Within PBEsol, MnCo₅Ga₄(101) in P4/mmm (11.1 Å slab) is found to have a computed VBM–CBM gap of 0.00 eV.